Simulation summary

Formula; Symmetry; System; Method; Remark; Highest-frequency Γ mode without LO–TO splitting [cm-1]
ditantalum pentoxide; Pmmn; -2% biaxial strain in the (001) plane; r2SCAN; without LO-TO splitting; 1065
Nb-Mo compound Nb5Mo; Cmmm; -1.2% uniaxial strain along [010]; r2SCAN; without LO-TO splitting; 232
Y-Sc-Pt-Pd compound Y2ScPt6Pd3; C2/m; +0.75% biaxial strain in the (010) plane; r2SCAN; without LO-TO splitting; 211
Sn3Ge2C; I-4m2; +1% uniaxial strain along [001]; HSE06; without LO-TO splitting; 468
TiNbCN; P4/mmm; -; BEEF-vdW; without LO-TO splitting; 573
strontium palladium hydride SrPdH4; Immm; +1.5% shear strain between [001] and [100]; HSE06; without LO-TO splitting; 1968
Au-Ag-Ni-In compound Au2AgNiIn2; C2; -; PBEsol; without LO-TO splitting; 233
ZrSn2S2Se4; C2/m; -; r2SCAN+rVV10; without LO-TO splitting; 307
CaNiGeSi2; I4mm; -; PBEsol; without LO-TO splitting; 362
zirconium palladium germanide ZrPdGe; P6_3mc; -; PBEsol; without LO-TO splitting; 234
Na2CdSnTe4; I-4; -; MACE-MPA-0 (machine-learned potential); without LO-TO splitting; 170
K5PS; P4/mmm; -; PBEsol; without LO-TO splitting; 184